First-principles data

ωB97M-V/SMD//B3LYP-D4 run on cleavage of the Ta-N bond by aqueous F⁻ in the TaO(OH)2-NHTaO(OH)2 cluster model of an oxidized Ta nitride surface, 3 additional explicit water molecules, 1 M etchant, pathway in which the metal first binds the incoming group (remark: this method missed its lab check; the metal has fewer neighbors than in many solids, so may react far more easily than its film; the metal may hold too few waters; ωB97M-V's barriers on metals are below measured ones; forms with a further bridge, which can be much lower, were left out) finished: continuum solvation contribution to the Gibbs energy of activation at 25 °C = -9.2 kJ/mol, ZPE correction to the activation free energy at 25 °C = -4.5 kJ/mol, finite-temperature enthalpy correction to the Gibbs free energy barrier (without ZPVE) at 25 °C = -0.3 kJ/mol, −TΔS‡ at 25 °C = -0.8 kJ/mol